Calculated properties

Formula	Symmetry	System	Theory	Remark	Result
V2LuYO8	I-4	-	PBE+U	doubtful: it includes the strain energy of another functional's geometry	energy of mixing from LuVO4 and YVO4 in the I41/a structure 0.193 meV/atom
WMoTi2S8	Pm	-	rev-vdW-DF2	-	density of states within about 0.4 eV of the Fermi level 0.299 states/eV per atom; energy of mixing from TiMoS4 and TiWS4 in the R3m structure -1.194 meV/atom
CrMo2TiB4	Amm2	neutral interstitial N (N_i), 24-atom cell	PBE	-	largest shift of a host atom 0.478 Å
Li3AlGa2S3Se3	Cm	neutral Al interstitial, 36-atom cell, from the pure elements	r²SCAN+rVV10	doubtful: this method may have relaxed the cell to another structure than the given one	formation energy 1.31 eV
Ru2CaGe2	I4/mmm	neutral antisite Ca on the Ru sublattice (Ca_Ru), 25-atom cell, from the pure elements	PBE	-	formation energy 1.99 eV
Zn3STe2	I-4m2	-	GLLB-SC	-	calculated smallest direct gap 1.758 eV
Al4N3P	P3m1	S substituting for P, 1 in 4	PBEsol	-	density of states within about 0.4 eV of the Fermi level 0.115 states/eV per atom
AgCu3Co4	P-6m2	-	optB86b-vdW	doubtful: it includes the strain energy of another functional's geometry	formation energy 0.28 eV per atom
tetragonal stannous oxide	-	isolated sheet, 1 layer	LDA	-	cleavage energy 0.50 J/m²
LaTi3Si4	Pm	Sb substituting for Si (site 3 of 4), 12.5% Sb	MS2	-	density of states within about 0.4 eV of the Fermi level 0.581 states/eV per atom
LiH	Fm-3m	Mg substituting for Li, 1 in 27	PBEsol	-	calculated widest gap near the Fermi level 2.739 eV; calculated gap between filled and empty levels 0.000 eV
Nb2TiN3	Cmcm	-	PBEsol	-	volume 10.1 Å³ per atom
SrSi6N8	Imm2	Ge substitutional on N (Ge_N) (site 3 of 3), 1 in 16	LAK	-	largest spin moment on one atom 0.254 μB
InAg (100)	C2/m	9.6 Å film	WC	doubtful: it includes the strain energy of another functional's geometry	surface energy 0.73 J/m²
Al4GaAs2P3	P1	-	PBEsol	doubtful	mean electron effective mass 0.32 electron masses
Ru2ThB2	Fddd	neutral B interstitial (B_i), 30-atom cell, from the pure elements	PBEsol	-	formation energy 1.47 eV